Computed values

Compound	Method	Remark	log10 kf(200 °C) in s⁻¹	log10 kf(300 °C) in s⁻¹	log10 kf(400 °C) in s⁻¹	log₁₀(k_−1/s⁻¹), reverse step, per site with θ = 1 for each reacting adsorbate, T = 300 °C
the reaction CCF2* → CCF* + F* on Ir(100)	harmonic transition-state theory on r²SCAN+rVV10//rev-vdW-DF2	the same calculation in rev-vdW-DF2 missed its lab check on barriers	5.3	6.6	7.5	3.0